Computed values

[r²SCAN] HfSnO₄ (space group Cmmm), gap: G0W0, wavelength: 589, thickness: 500: theoretical Kane energy EP of the lowest direct interband transition = 0.00 eV
[r²SCAN] LiSrSb (space group Pnma), gap: HSE06, wavelength: 589, thickness: 500: theoretical Kane energy EP of the lowest direct interband transition = 0.00 eV
[r²SCAN] Sr₄ZrN₄ (space group P-1), gap: G0W0, wavelength: 589, thickness: 500: theoretical Kane energy EP of the lowest direct interband transition = 0.03 eV
[r²SCAN] InO(OH) (space group Pmn2₁), gap: HSE06, wavelength: 589, thickness: 500: theoretical Kane energy EP of the lowest direct interband transition = 1.26 eV
[r²SCAN+rVV10] LaAlS₃ (space group Pnma), gap: HSE06, wavelength: 589, thickness: 500: theoretical Kane energy EP of the lowest direct interband transition = 0.00 eV
[r²SCAN+D4] TiGe₁₆Si₁₅S₄₈ (space group P1), gap: HSE06, wavelength: 589, thickness: 500: theoretical Kane energy EP of the lowest direct interband transition = 0.04 eV
[r²SCAN] wolframite-type InTaO₄, gap: G0W0, wavelength: 589, thickness: 500: theoretical Kane energy EP of the lowest direct interband transition = 0.18 eV
[r²SCAN] CdSnO3 (space group Pnma), gap: HSE06, wavelength: 589, thickness: 500: theoretical Kane energy EP of the lowest direct interband transition = 0.00 eV
[r²SCAN] α-BaZn₂P₂, gap: HSE06, wavelength: 589, thickness: 500: theoretical Kane energy EP of the lowest direct interband transition = 0.00 eV
[r²SCAN] CdSb-type ZnAs, gap: HSE06, wavelength: 589, thickness: 500: theoretical Kane energy EP of the lowest direct interband transition = 0.32 eV
[r²SCAN] Sr₆N₃Cl₂F (space group P-3m1), gap: HSE06, wavelength: 589, thickness: 500: theoretical Kane energy EP of the lowest direct interband transition = 0.54 eV